Compound, Symmetry, System, Theory, Remark, "Base-10 logarithm of the mass-action constant for pair formation at 100 °C (dilute solution, concentrations per host atom)", "Base-10 logarithm of the mass-action constant for pair formation at 400 °C (dilute solution, concentrations per host atom)"
Ru (ruthenium), "P6_3/mmc, #194", "Ti_Ru-N_i pair, 96 atoms in the defect-free supercell", PBEsol on rescaled r²SCAN geometries, "not checked against measurements; only an order of magnitude, with no vibrational entropy", 13.3, 7.7
Cu (copper), "Fm-3m, #225", "Ru_Cu–Ti_Cu defect pair, 108 atoms in the defect-free supercell", PBEsol on rescaled r²SCAN geometries, "not checked against measurements; the interaction reaches far, so further shells and periodic images may matter; only an order of magnitude, with no vibrational entropy", 11.4, 6.8